With DFT (PBEsol), we obtain for RuNi$_2$Al$_3$ in #164 a Drude plasma energy (mean over directions) of 5.072 eV, a Drude plasma energy (in the basal plane) of 5.030 eV, a Drude plasma energy (along c) of 5.156 eV, a resistivity times mean free path, ρλ (mean over directions) of 10.63 10⁻¹⁶ Ω m², a resistivity times mean free path, ρλ (in the basal plane) of 10.86 10⁻¹⁶ Ω m² and a resistivity times mean free path, ρλ (along c) of 10.19 10⁻¹⁶ Ω m². With PET-OMat-S (machine-learned potential), we obtain for Pt3ZnGa2 in P4/mmm a lowest optical phonon at the zone centre (negative if imaginary) of 38.09 cm⁻¹. Calculations on BaCu2Si in P63/mmc with DFT-LDA yield a density of states within about 0.2 eV of the Fermi level of 0.395 states/eV per atom. With RPA@r²SCAN, we obtain for tetragonal silicon disulfide in #122 a formation energy of -0.86 eV/atom. When SiS2 (Ibam) is measured, the formation enthalpy is -250.6 kJ/mol (298 K). With DFT (PBEsol), we obtain for MgBi$_2$O$_6$ in #136 (+3% [001] uniaxial strain) a volume of 12.9 Å³/atom. With BEEF-vdW, we obtain for LaCo$_2$B$_2$ in #139 (-3% biaxial strain parallel to (001)) a resistivity times mean free path, ρλ (along c) of 11.40 10⁻¹⁶ Ω m², an energy relative to the unstrained cell of 23.11 meV/atom and a mean in-plane stress, positive in tension of -8.898 GPa. With DFT (PBEsol), we obtain for BaSrLa$_2$Au$_8$ in #71 a bulk modulus of 65 GPa. Calculations on HgPb$_3$Se$_3$Te in #160 (at p = 8 GPa) with HSE06 hybrid DFT (remark: doubtful) yield a calculated smallest direct gap of 0.387 eV.